1. scheelite LiGdF4: LAK energy of formation -4.08 eV per atom
2. Cu3CdTi4O12 (Im-3): r2SCANh energy of formation -2.38 eV per atom